Simulation summary

At the PET-OMat-S (machine-learned potential) level, Ga4Se2Te3S in P1 shows an atomic volume of 29.4 Å^3/atom.